Crystal	Theory	Remark	Result
single Re atom on suspended single-layer InSe with one V_Se in the top face	r2SCAN+rVV10	not checked against measurements; a trap on the path costs more to leave; from below, a trap on the path costs more to leave; assumes that the spin changes freely; leaving the opening costs more	top-to-bottom penetration barrier (Eb) from the as-landed adsorbed state 1.20 eV; permeation barrier through the sheet from the lower side, relative to the adsorption site where the atom lands 0.80 eV
single chlorine atom on a pristine suspended single-layer 1H-MoS2 membrane	HSE06-D3(BJ) on r2SCAN+rVV10 geometries	r2SCAN+rVV10 missed the one such barrier measured; bonds of the sheet break open; new bonds form within the sheet; the atom probably desorbs more easily than it passes; partly strain, at r2SCAN+rVV10's lattice constant	barrier height for translocation through the sheet starting from where it lands 7.58 eV
one Pb atom on free-standing single-layer 1H-MoS2 with a lone substitutional Re on one Mo position	HSE06+rVV10 on r2SCAN+rVV10 geometries	not checked against measurements; assumes that the spin changes freely	cross-layer diffusion barrier starting at the landing site 5.44 eV
single silicon atom on a pristine suspended single-layer 1H-WSe2 membrane	RPBE-D3(0) on r2SCAN+rVV10 geometries	r2SCAN+rVV10 missed the one such barrier measured; bonds of the sheet break open; new bonds form within the sheet; a trap on the path costs more to leave; the atom probably desorbs more easily than it passes; assumes that the spin changes freely; partly strain, at r2SCAN+rVV10's lattice constant	barrier height for translocation through the sheet starting from where it lands 1.72 eV